DFT results

We ran LDA on AsTaO₂Se₂ (Cmmm, No. 65) and found that its D(E) averaged from about 0.4 eV below to about 0.4 eV above EF is 0.167 states/eV per atom. When WCoSi (Amm2) (+1.6% uniaxial strain along [010]) is calculated with GGA-PBE, the D(E) averaged from about 0.4 eV below to about 0.4 eV above EF is 0.610 states/eV per atom, the strain energy Es is 3.400 meV atom⁻¹ and the axial stress under uniaxial loading (tensile positive) is 5.481 GPa.